Calculated properties

PBEsol gives trigonal RbLiAgF6 (space group P-31c) a volume of 16 Å3/atom.
HSE06+D3 gives C4H5N3Se (space group P-1) a calculated lowest direct band-gap energy E_dir of 4.733 eV.
PBEsol predicts that orthorhombic Ir3NiSi2 (space group Fmmm) has a volume of 14 Å3/atom.
PBEsol predicts that α-silver gallium oxide (+2.25% biaxial strain in the (0001) plane, other dimensions held) has a directional harmonic mean hole mass ⟨1/mh*⟩⁻¹ of 0.854 m_0, an elastic strain energy of 11.18 meV/atom and a mean in-plane normal stress in the tension-positive convention of 6.706 GPa.